Crystal; Case; Method; Remark; Energy gain on capture of a free Se atom (positive if bound) without change of the charge state 0 [eV]
oxygen vacancy with incorporated selenium near the interface of amorphous SiO2 on amorphous InGaZnO4, model 2; at a depth of 1.2 Å in amorphous InGaZnO4 from interface 1; HSE06; "one site in one model; not checked against measurements"; 3.72